KBa₂SbO₅ (Immm), on the lattice of KBa2BiO5
functional: HSE
computed bandgap: 3.74 eV